Crystal	Symmetry	Method	Result
HfRuPtAl	I-4m2	r²SCAN	mean imaginary part of the interband dielectric function from 800 to 2500 nm 12
SrAl2Ge2	P-3m1	r²SCAN	compression modulus 61 GPa